Computed values

We ran r2SCAN+rVV10 on Hg3SiF6 (P2/m, #10) and found that its calculated least direct gap is 1.60 eV. We ran HSE06 on Ba3WO6 (P21/c, #14) and found that its calculated least direct gap is 4.43 eV, its calculated band gap with spin-orbit coupling is 4.27 eV, its density is 6.81 g/cm³ and its energy above competing phases is 20 meV/atom. When monoclinic perovskite BiScO3 is calculated with HSE06, the calculated least direct gap is 4.16 eV, the calculated band gap with spin-orbit coupling is 3.71 eV, the density is 7.27 g/cm³ and the energy above competing phases is 36 meV/atom. We ran HSE06 on Na2SiP2 (Ibam) and found that its calculated least direct gap is 2.02 eV. When Zn2Sb3I (C2/c, #15) is calculated with HSE06, the calculated least direct gap is 1.81 eV, the density is 5.73 g/cm³ and the energy above competing phases is 29 meV/atom. We ran HSE06 on ZrNBr (R-3m, #166) and found that its calculated least direct gap is 3.05 eV. When Cs2TlIrBr6 (Fm-3m, #225) is calculated with HSE06, the calculated least direct gap is 2.85 eV and the calculated band gap with spin-orbit coupling is 2.33 eV. When LiCdInS2 (R3m, #160) is calculated with PBEsol, the calculated least direct gap is 1.32 eV. We ran HSE06 on Tl3Cu3Ta2S8 (C2, #5) and found that its calculated least direct gap is 3.03 eV. When BiBO3 (R3m, #160) is calculated with HSE06, the calculated least direct gap is 4.91 eV. We ran HSE06 on In2TeCl6 (Fm-3m, #225) and found that its calculated least direct gap is 3.27 eV. We ran HSE06 on ZnB2Se4 (I-4, #82) and found that its calculated least direct gap is 3.25 eV. When TlAgCdSe2 (P3m1) is calculated with HSE06, the calculated least direct gap is 0.97 eV. When NaZnSb (P63mc, #186) is calculated with HSE06, the calculated least direct gap is 0.68 eV. We ran HSE06 on LiCeBr4F (I-4, #82) and found that its calculated least direct gap is 2.32 eV. When SrTa2Cl12 (Pa-3, #205) is calculated with HSE06, the calculated least direct gap is 4.15 eV. When ScPS4 (P-1, #2) is calculated with HSE06, the calculated least direct gap is 2.92 eV. We ran HSE06 on SbBr3 (R-3) and found that its calculated least direct gap is 3.37 eV and its calculated band gap with spin-orbit coupling is 3.20 eV. We ran HSE06 on TlPSe2S (Cmmm, #65) and found that its calculated least direct gap is 1.79 eV. We ran HSE06 on TiO(SO4) (Pnma) and found that its calculated least direct gap is 3.71 eV. We ran HSE06 on RbNaBe2F6 (P1) and found that its calculated least direct gap is 9.55 eV. We ran HSE06 on LiAuS2 (P42/mmc, #131) and found that its calculated least direct gap is 1.95 eV and its calculated band gap with spin-orbit coupling is 1.13 eV. When K3BN2 (Pnnm, #58) is calculated with HSE06, the calculated least direct gap is 3.07 eV. When NaCaScF6 (P3, #143) (non-spin-polarized) is calculated with r2SCAN, the calculated least direct gap is 7.09 eV.